compound & space group & method & remark & result \\
\hline
MnFe$_{2}$NiB$_{2}$ & Fmm2, #42 & PET-OMat-S (machine-learned potential) & - & shear modulus (VRH average) 121.1 GPa; Young's modulus (Voigt–Reuss–Hill average) 307.5 GPa; Poisson's ratio (Hill) 0.270; longitudinal sound velocity v$_{l}$ (polycrystalline) 7.169 km/s; transverse wave speed c$_{T}$ in a polycrystalline solid 4.027 km/s; θ$_{D}$^el 637.8 K \\
CaHgBr$_{3}$ & R3c, #161 & PET-MAD-S 1.6 (machine-learned potential) & - & shear modulus (VRH average) 5.68 GPa; Young's modulus (Voigt–Reuss–Hill average) 15.94 GPa; elastic stiffness constant C$_{11}$ 34.51 GPa; elastic stiffness constant C$_{12}$ 27.76 GPa; elastic stiffness constant C$_{13}$ 23.55 GPa; elastic stiffness constant C$_{33}$ 32.31 GPa \\
Ca$_{2}$TiMnO$_{6}$ & P4/mmm, #123 & PET-OMat-S (machine-learned potential) & not the ground state & shear modulus (VRH average) 99.25 GPa; Young's modulus (Voigt–Reuss–Hill average) 245.8 GPa; elastic stiffness constant C$_{11}$ 298.7 GPa; elastic stiffness constant C$_{12}$ 81.39 GPa; elastic stiffness constant C$_{13}$ 83.36 GPa; elastic stiffness constant C$_{33}$ 314.9 GPa \\
Mn$_{2}$FeCo$_{3}$Ni$_{6}$ & Pmm2, #25 & MEAM (force field) & - & shear modulus (VRH average) 77.95 GPa; Young's modulus (Voigt–Reuss–Hill average) 205.6 GPa; Poisson's ratio (Hill) 0.319; longitudinal sound velocity v$_{l}$ (polycrystalline) 5.859 km/s; transverse wave speed c$_{T}$ in a polycrystalline solid 3.022 km/s; θ$_{D}$^el 449.4 K \\